Calculated properties

At the PBEsol level, V2FeSi (Fm-3m) (remark: not the ground state) shows a crystallographic density Dx of 6.339 g/cm³, a ⟨dNN⟩ of 2.510 Å, a lattice parameter a of 5.796 Å and a mean bond length between the Fe site and its 8 nearest neighbours of 2.510 Å.
According to PET-OMat-S (machine-learned potential), Hf3N8Si3 (No. 174) (remark: without LO-TO splitting) has a highest-frequency Γ mode without LO–TO splitting of 938 1/cm.
According to PBE+D3(BJ), As2CaCd2 (No. 164) (+1.5% biaxial strain in the (0001) plane) (remark: doubtful: the gap is so narrow that the bands may be crossed or inverted) has a calculated band-gap energy of 0.14 eV.
According to HSE06@PBE, BaHfO6SrZr (No. 10) (at 6 GPa) has a calculated direct band gap of 5.396 eV.